Computed values

- tetragonal Sc$_{5}$SiSe$_{4}$(310) surface (space group I4/m, #87): DFT (r2SCAN) E$_{surf}$ 0.6 J/m^2